When PbB5O7F3 [Cmc21] is calculated with r2SCAN meta-GGA, the splitting of the top two valence bands is 0.07 eV.

We ran r2SCAN meta-GGA on Pt2Rh3Fe2 [Cmmm] and found that its imaginary dielectric function ε2 (interband only) at 3 eV is 14 and its imaginary dielectric function ε2 (interband only) at 5 eV is 5.7.